bcc V, r2SCAN structure by HSE06 + Boltzmann transport with a constant mean free path (remark: not checked against measurements) => transverse Lorentz-force magnetoresistance Δρ/ρ (mean over three axes, B × MFP = 100 T nm) 0.14 %, transverse Lorentz-force magnetoresistance Δρ/ρ (mean over three axes, B × MFP = 1000 T nm) 8.0 %, longitudinal orbital MR (three-axis average, field × mean free path = 100 T nm) 0.060 %, longitudinal orbital MR (three-axis average, field × mean free path = 1000 T nm) 2.2 %
Si-N cleavage reaction in the SiN_x wet etch by aqueous H₃PO₄ (model cluster Si(NH₂)₃-NHSi(NH₂)₃), 3 further explicit waters, etchant at 1 mol/L, associative path by ωB97M-V/SMD//B3LYP-D4 (remark: this method missed its lab check; the change with temperature is unreliable; probably overstates the barrier, as another protonated group would leave first; ωB97M-V's Si-N barriers are far below those from measured etch rates) => overall free-energy barrier ΔG‡ (80 °C, largest climb from the reactants or any earlier minimum) 37.0 kJ mol⁻¹, log₁₀(k_TST/s⁻¹) per bond (80 °C, [etchant] = 1 M) 7.4, overall free-energy barrier ΔG‡ (160 °C, largest climb from the reactants or any earlier minimum) 37.5 kJ mol⁻¹, log₁₀(k_TST/s⁻¹) per bond (160 °C, [etchant] = 1 M) 8.4
gas-phase reaction Mg(SiMe3)2 → Mg(SiMe3) + SiMe3 by r2SCAN-D4//PBE0-D3(BJ) (remark: not checked against measurements) => DH_298 (bond dissociation enthalpy) 198.3 kJ mol⁻¹
single gas-phase pair of neutral Ti and Ag atoms, lowest electronic state found, relative to the separate atoms by scalar-relativistic PBE0 (remark: not checked against measurements) => energy relative to the separated atoms at R = 2 Å 0.660 eV, energy relative to the separated atoms at R = 2.2 Å -0.646 eV, energy relative to the separated atoms at R = 2.4 Å -1.223 eV
α-quartz SiO₂, Cuᵢ center, in its lowest form at each charge by r²SCAN (remark: not checked against measurements) => (+2/+1) level relative to the valence band maximum 0.57 eV, pressure derivative of the (+2/+1) level position above the valence-band maximum 46 meV/GPa, pressure derivative of the (+2/+1) level depth below the conduction-band minimum 48 meV/GPa
the gas-phase dissociation NbMe2⁻ → NbMe + CH3⁻ by ωB97M-V//ωB97X-D3(BJ) (remark: not checked against measurements; a ground state's spin is unsure) => 0 K dissociation energy 3.35 eV
substitutional P on the Si site at the Si-terminated CoSi₂(111)/Ta-terminated WC-type TaN(0001) coincidence interface, one solute atom per 0.86 nm², matched at 7:12 surface cells, rotated by 10.9°, TaN strained by -2.2% and -2.2% by RPBE (remark: the same calculation in r2SCAN missed its lab check; an idealized interface, with no sites tried inside the TaN; the conductor would break within itself first) => Rice-Wang change in work of separation per solute atom, solute on the TaN fracture surface (negative if embrittling) -0.68 eV
amorphous HfO₂ bearing 6.7 OH groups per square nanometer, surface Hf atom (bonded to 6 O, and to N of the adsorbate; 3.0 Å below the adsorbate-free surface's top heavy atom) beside reacted Hf(NMe2)4 (turned into C8H25HfN4 (with H from the slab, on Hf and O)), coverage 0.84 per nm² by PBEsol ΔSCF on r2SCAN+rVV10 geometries (remark: its lab check passed, but had no case like this; one small patch, and a learned potential made the glass; its calibration, in a metal, may not carry over; other products may be lower; less sure for a transition metal in a compound) => binding energy Eb of the hafnium 4f7/2 level with respect to the vacuum level of the surface without adsorbates (calibrated to one measured line) 20.61 eV
bare, unpassivated amorphous InGaZnO₄, surface O atom (bonded to 2 Zn, and to Cl of the adsorbate; 0.9 Å below the adsorbate-free surface's top heavy atom) beside reacted Cl2 (split into Cl (on Zn) and Cl (on O and Zn)), coverage 0.86 per nm² by r2SCAN ΔSCF on r2SCAN+rVV10 geometries (remark: its lab check passed, but had no case like this; one small patch, and a learned potential made the glass; other products may be lower) => O 1s CLS in the initial-state approximation, relative to the substrate peak 2.09 eV
clean (110)-oriented RuAl surface, surface Ru atom (bonded to 6 Al and 4 Ru, and to Cl of the adsorbate; 0.1 Å above the adsorbate-free surface's top heavy atom; one of 2 alike) beside intact adsorbed SiMeCl3, coverage 1.00 per nm² by r2SCAN+rVV10 (remark: at best metastable, as a reacted form is lower) => min. Ru-Al bond distance 2.58 Å, largest bond length d(Ru–Al) 2.62 Å, shortest Ru–Ru bond length 2.97 Å, largest bond length d(Ru–Ru) 3.04 Å, length of the Ru-Cl bond to the adsorbed species 2.61 Å
single gas-phase pair of neutral Na and Mn atoms, lowest electronic state found, relative to the separate atoms by scalar-relativistic ωB97M-V (remark: not checked against measurements) => energy relative to the separated atoms at R = 1.6 Å 5.823 eV, energy relative to the separated atoms at R = 1.8 Å 3.280 eV, energy relative to the separated atoms at R = 2 Å 1.973 eV, energy relative to the separated atoms at R = 2.2 Å 1.272 eV, energy relative to the separated atoms at R = 2.4 Å 0.629 eV, energy relative to the separated atoms at R = 2.6 Å 0.232 eV
acetylacetone (enol) adsorbed on bare rutile SnO2(110), coverage 0.78 per nm², intact by r2SCAN+rVV10 (remark: depends on the slab's thickness; at best metastable, as a reacted form is lower in r2SCAN+rVV10) => adsorption energy, defined as E(adsorbate/surface) − E(surface) − E(free adsorbate) -2.22 eV
gaseous Ir(acac)2, name: bis(acetylacetonato)iridium by ωB97M-V//ωB97X-D3(BJ) => cation energy change on optimisation from the neutral molecule's geometry -0.11 eV, anion relaxation energy (E_relaxed − E_neutral geometry) -0.06 eV
fourth intermediate in the aqueous cleavage of the Si-N bond of Si(NH2)3-NHSiH3 (a cluster model of silicon nitride) by OH⁻ with N(CH3)4⁺, 3 further explicit waters, etchant at 1 mol/L, its parts already together, associative path; at this point: adduct by ωB97M-V/SMD//B3LYP-D4 => Wiberg bond order between the central Si and the leaving N 0.41, IAO atomic charge at the Si centre 1.69 e, net atomic charge of the leaving N from IAO population analysis -0.96 e, WBI of the newly formed Si–O bond 0.89
gas-phase DEA pathway of ZrCl(OH)₂ with ZrCl(OH)⁻ as the ionic fragment and OH as the neutral fragment by PBE0-D3(BJ)//ωB97X-D3(BJ) (remark: not checked against measurements) => thermochemical threshold at 0 K 4.69 eV
substrate-free ZrO₂ film 8 cation layers thick, cut parallel to the (112) plane of the tetragonal P42/nmc crystal, indexed on a 3.6 × 3.6 × 5.2 Å cell, at +3% biaxial strain, bare by LDA on r2SCAN+rVV10 geometries (remark: not checked against measurements; it may have no barrier to the lower form; only metastable) => surface energy γ (mean of both faces, relative to the equally strained crystal) 1.7 J/m², total energy referenced to the zero-strain bulk monoclinic phase (space group P21/c) 643.3 meV per cation, magnitude of the vacuum-level step across the film 0.01 eV